{"formula": "Ba1 O3 Sn1", "sg": "Pm-3m, #221", "case": "in the SrSnO3 lattice", "xc": "PW91", "remark": "without LO-TO splitting", "highest optical phonon frequency at Γ [cm^-1]": 649, "experimental value": "Ba1 O3 Sn1 (cubic perovskite, Pm-3m): highest zone-centre phonon = 723 cm⁻¹ (single crystal, LO3 mode, flux-grown, far-IR spectroscopy)"}
{"formula": "Li2TaNbO6", "sg": "Cm", "xc": "MACE-MPA-0 (machine-learned potential)", "remark": "without LO-TO splitting", "highest optical phonon frequency at Γ [cm^-1]": 880}
{"formula": "Ga2ScAlO6", "sg": "P4/mmm", "xc": "SevenNet-0 (machine-learned potential)", "remark": "without LO-TO splitting", "highest optical phonon frequency at Γ [cm^-1]": 758}
{"formula": "NbTaC2", "sg": "P4/mmm", "xc": "DFT (LDA)", "remark": "without LO-TO splitting", "highest optical phonon frequency at Γ [cm^-1]": 622}
{"formula": "Mg2 Pd1 Zn1", "sg": "P4/mmm, #123", "case": "+0.5% axial strain in the [001] direction", "xc": "revPBE", "remark": "without LO-TO splitting", "highest optical phonon frequency at Γ [cm^-1]": 262}
{"formula": "H2HfTeO6", "sg": "R-3", "xc": "DFT-r2SCAN", "remark": "without LO-TO splitting", "highest optical phonon frequency at Γ [cm^-1]": 1353}
{"formula": "Mg3CdZn2Se6", "sg": "P3m1", "xc": "MACE-MPA-0 (machine-learned potential)", "remark": "without LO-TO splitting", "highest optical phonon frequency at Γ [cm^-1]": 309}
{"formula": "ordered MoS0.25SeTe0.75", "sg": "P3m1, #156", "case": "+2% biaxial strain parallel to (0001)", "xc": "r²SCAN+rVV10", "remark": "without LO-TO splitting", "highest optical phonon frequency at Γ [cm^-1]": 397}